Simulation summary

Within transition-state theory on ωB97M-V//r²SCAN+rVV10, imidazole adsorbed on methylated amorphous SiO2 with 2.8 Si-CH3/nm² and 1.4 OH/nm² (model of SiOCH) (supercell area of 1.45 nm²) (remark: not checked against measurements; one patch of a glass that a learned potential made; the slab may have a lower form) is found to have an Arrhenius activation energy E_a,des for desorption of the intact molecule, T = 250 °C of 0.97 eV, a lg(k_des/s⁻¹), molecular desorption, T = 150 °C of 6.0, a lg(k_des/s⁻¹), molecular desorption, T = 250 °C of 8.2, a lg(k_des/s⁻¹), molecular desorption, T = 350 °C of 9.7 and a lg(k_des/s⁻¹), molecular desorption, T = 450 °C of 10.7. Within transition-state theory on optB88-vdW//r²SCAN+rVV10, RuO4 adsorbed on non-crystalline Si3N4 with 4.3 surface NH2 and 4.3 surface NH per square nanometer (supercell area of 1.16 nm²) (remark: not checked against measurements; an electron probably moves on adsorption; its electronic state is in doubt; one patch of a glass that a learned potential made; the slab has a lower form) is found to have an Arrhenius activation energy E_a,des for desorption of the intact molecule, T = 250 °C of 0.78 eV, a lg(k_des/s⁻¹), molecular desorption, T = 150 °C of 8.5, a lg(k_des/s⁻¹), molecular desorption, T = 250 °C of 10.3, a lg(k_des/s⁻¹), molecular desorption, T = 350 °C of 11.5 and a lg(k_des/s⁻¹), molecular desorption, T = 450 °C of 12.3.